First-principles data

Task: estimate the r²SCAN result for interstitial hydrogen close to the interface between Al2O3 and In0.5Ga0.5As(110) (0.1 Å into the In0.5Ga0.5As from interface 2, the lower (110) face of In0.5Ga0.5As against Al2O3, bonded to 1 As at charge +1, bonded to 1 Ga at charge -1) (remark: one site in one model; shallow levels aren't counted; its depth differs with its charge).
Answer: stable charge across the gap of In0.5Ga0.5As 1 e